Q: What does PET-OMAD-S (machine-learned potential) give for Mg4SiGeO8 [F-43m] (-0.75% biaxial strain in the (001) plane)?
A: The E_strained − E_unstrained is 1.112 meV atom⁻¹ and the mean in-plane stress σ∥ (positive = tensile) is -2.451 GPa.

Q: What does MACE-MPA-0 (machine-learned potential) give for V₂Hf₂C₃ [R3m, no. 160]?
A: The elastic stiffness coefficient c44 is 76.72 GPa, the Poisson's ratio from the Hill-averaged bulk and shear moduli is 0.304, the longitudinal sound velocity vl (polycrystalline) is 5.959 km s⁻¹, the polycrystalline shear wave velocity is 3.165 km s⁻¹ and the Debye temperature from elastic wave velocities is 461.2 K.